Computed values

When monoclinic Cd3MgTe4(010) surface in Cm (11.5 Å film) is calculated with HSE06 hybrid DFT, the electron affinity is 3.5 eV.